First-principles data

With r²SCAN, we obtain for Li$_9$Al$_4$ (C2/m, No. 12) a DOS(E$_F$) of 0.21 per eV per atom. With r²SCAN, we obtain for Ag$_3$AuF$_{12}$ (P$\bar{1}$, No. 2) a DOS(E$_F$) of 0.073 per eV per atom. Calculations on TiNb$_6$Mn$_2$ (C2/m, No. 12) with r²SCAN yield a DOS(E$_F$) of 0.99 per eV per atom. With r²SCAN, we obtain for HfPt2Ag (P4/mmm) a DOS(E$_F$) of 0.25 per eV per atom. Calculations on ScMg$_6$Zn$_6$ (Immm, No. 71) with r²SCAN yield a DOS(E$_F$) of 0.26 per eV per atom. Calculations on Hf$_3$Zr$_3$GeSb$_2$ (P$\bar{6}$2m, No. 189) with r²SCAN yield a DOS(E$_F$) of 0.27 per eV per atom. Calculations on BaPtAgIn (R3m, No. 160) with r²SCAN yield a DOS(E$_F$) of 0.51 per eV per atom. With r²SCAN, we obtain for Ta$_3$Mn$_8$Al (P3m1, No. 156) a DOS(E$_F$) of 0.57 per eV per atom. Calculations on ScHfZr$_2$As$_4$ (P2/m, No. 10) with r²SCAN yield a DOS(E$_F$) of 0.43 per eV per atom. Calculations on TaPt4Be3 (P4/mmm) with r²SCAN yield a DOS(E$_F$) of 0.28 per eV per atom. With r2SCAN+rVV10, we obtain for CaPb2As2 (R-3m) a DOS(E$_F$) of 0.018 per eV per atom. With r2SCAN+rVV10, we obtain for PuSnOSe$_2$ (P4/nmm, No. 129) a DOS(E$_F$) of 0.51 per eV per atom. With r²SCAN, we obtain for Rh$_4$Sb (I4/m, No. 87) a DOS(E$_F$) of 1.17 per eV per atom. Calculations on Hf$_2$FeB$_2$ (Cmmm, No. 65) with r²SCAN yield a DOS(E$_F$) of 0.42 per eV per atom. With r²SCAN, we obtain for scandium monogermanide (Cmcm, No. 63) a DOS(E$_F$) of 0.53 per eV per atom. Calculations on Nb$_2$VPd$_9$ (P4/mmm, No. 123) with r²SCAN yield a DOS(E$_F$) of 0.23 per eV per atom.